Simulation summary

| Formula | Space group | Case | Method | Remark | Result |
|---|---|---|---|---|---|
| gaseous Ir(PMe3) | - | name: (trimethylphosphine)iridium | r2SCAN-D4//ωB97X-D3(BJ) | not checked against measurements | IP_vert 6.79 eV; adiabatic ionisation energy 6.65 eV |
| reaction SiCl* + H* → HCl* + Si* on Co(0001) | - | - | RPBE//rev-vdW-DF2 | not checked against measurements | ΔrE for separately adsorbed species 1.88 eV |
| bare Cu(111) | - | reaction [C6H5S]* + Hf(NMe2)4 → NMe2* + [C6H5S]Hf(NMe2)3 (Hf(NMe2)4 = tetrakis(dimethylamido)hafnium) at a full inhibitor layer of benzenethiol (bound by PhSH → C6H5S* + ½ H2; 5.4 per nm²), 1.48 nm² cell, gas at 10 Pa | transition-state theory on r2SCAN+rVV10 | not checked against measurements; a lower path may exist; an inhibitor lifts off the surface, over an unknown barrier; from a constrained structure, not a true saddle; the final products' energy is unknown; with estimated vibrations | log₁₀ of the net reaction rate per surface site (s⁻¹) at 150 °C, side reactions ignored -123.9; log₁₀ of the net reaction rate per surface site (s⁻¹) at 250 °C, side reactions ignored -101.3; log₁₀ of the net reaction rate per surface site (s⁻¹) at 350 °C, side reactions ignored -85.9 |
| wurtzite Al0.67Sc0.33N with Ga on 8.33% of the cation sites | - | (0001) film at +3% biaxial strain, one quasi-random Al28Sc16Ga4N48 cell, single domain | r2SCAN+rVV10 | not checked against measurements | elastic stiffness C11 284 GPa; elastic stiffness C12 134 GPa; elastic stiffness C13 128 GPa; elastic stiffness C33 147 GPa; elastic stiffness C44 121 GPa |
| freestanding polar orthorhombic (Pmn2_1) HfO2 (100) slab with 7 cation layers | - | indexed with a = 3.4 Å, b = 5.1 Å, c = 3.8 Å, no adsorbates | r2SCAN+rVV10 | not checked against measurements; it may have no barrier to the lower form; only metastable | mean interplanar spacing of cation planes 1 and 2 over both film surfaces, indexed from each surface inwards 1.369 angstrom; mean interplanar spacing of cation planes 2 and 3 over both film surfaces, indexed from each surface inwards 1.887 angstrom; mean interplanar spacing of cation planes 3 and 4 over both film surfaces, indexed from each surface inwards 1.655 angstrom |
| the reaction NbH3Cp2(g) + 43/12 SiH2I2(g) → NbSi2(s) + 19/12 SiI4(g) + 10/3 CH3CCH(g) + 3 H2(g) + 5/6 HI(g) | - | - | ωB97M(2) with measured sublimation enthalpies and rev-vdW-DF2's formation energy of the solid | the same calculation in ωB97M-V missed its lab check | ΔrH(298 K) 3.45 eV |
| ordered Hf0.5Zr0.5O2 | Pc | carbon–fluorine defect pair (CO–FO), polar orthorhombic host with alternating hafnium and zirconium (001) planes, -1 charge state, on two oxygen sites, one with 2 Hf neighbors at 2.12–2.24 Å and 2 Zr at 2.15–2.26 Å, one with 2 Zr at 2.03–2.16 Å and 1 Hf at 2.13 Å | r²SCAN | such values missed their lab check | initial-state O 1s core-level binding-energy shift relative to the perfect crystal (single atom 3.3 Å from the defect center, lower value of the 2 inequivalent sites at that distance) -0.27 eV; initial-state chemical shift of the oxygen 1s binding energy, referenced to the perfect lattice, for the atom with the higher value of 2 distinct kinds lying 3.3 Å from the centre of the defect -0.16 eV; initial-state shift in O 1s core-electron binding energy (ΔCEBE) from its perfect-crystal value, for a single atom 3.5 Å from the defect center -0.08 eV; initial-state shift in O 1s core-electron binding energy (ΔCEBE) from its perfect-crystal value, for a single atom 3.8 Å from the defect center -0.07 eV; initial-state shift in O 1s core-electron binding energy (ΔCEBE) from its perfect-crystal value, for a single atom 4.1 Å from the defect center -0.27 eV; initial-state shift in O 1s core-electron binding energy (ΔCEBE) from its perfect-crystal value, for a single atom 4.7 Å from the defect center -0.34 eV |
| a Ga dangling bond (backed by three N) near the interface of SiO2 on the polar faces of Al0.25Ga0.75N | - | 0.6 Å into the Al0.25Ga0.75N from interface 1, the metal face, (0001), of Al0.25Ga0.75N against SiO2, total charge 0, reaction: Ga• + H2 → Ga-H + H | LC-ωPBE | one path at one site in one model; the H2 is bound to the site; the released atom ends up bonded, not free; not checked against measurements | activation energy of the forward reaction 1.02 eV; reverse barrier 1.01 eV; reaction energy 0.01 eV |